DFT results

In experiments on AlCNbTi (P63/mmc), the resistivity is 78 μΩ cm (300 K). At the phonons alone in r2SCAN, at 300 K level, AlCNbTi (space group P-3m1, No. 164) shows a conduction-electron mean free path at 300 K calculated with r2SCAN plus any correction for spin-orbit interaction of 12.1 nm and an electron-phonon resistivity ρe-ph at T = 300 K of 20.04 μΩ-cm.

According to the Boltzmann equation for a metal (on r2SCAN's electron-phonon coupling, with PBEsol's spin-orbit correction), Sc5Se5Te (space group C2/m, No. 12) has a conduction-electron mean free path at 300 K calculated with r2SCAN plus any correction for spin-orbit interaction of 4.4 nm, an electron-phonon resistivity ρe-ph at T = 300 K of 48.13 μΩ-cm, a 300 K resistivity of 8-nm-wide square nanowires from r2SCAN, corrected for spin-orbit interaction where applicable of 51.1 μΩ-cm, a Drude relaxation time at 300 K (r2SCAN, with any spin-orbit correction) of 8.4 fs, a r2SCAN electrical resistivity anisotropy ratio (max/min, including any SOC correction) of 1.60 and a phonon-limited resistivity at 300 K along the most conductive direction (r2SCAN, with any spin-orbit correction) of 39.43 μΩ-cm.

At the phonons alone in r2SCAN, at 300 K level, AgGaLi3 (space group P2_1/m, No. 11) shows a conduction-electron mean free path at 300 K calculated with r2SCAN plus any correction for spin-orbit interaction of 10.3 nm and an electron-phonon resistivity ρe-ph at T = 300 K of 17.75 μΩ-cm.

At the phonons alone in r2SCAN, at 300 K level, Mo7V (space group P4/mmm, No. 123) shows a conduction-electron mean free path at 300 K calculated with r2SCAN plus any correction for spin-orbit interaction of 13.6 nm and a r2SCAN electron-phonon resistivity at 300 K, SOC-corrected where applicable of 6.43 μΩ-cm.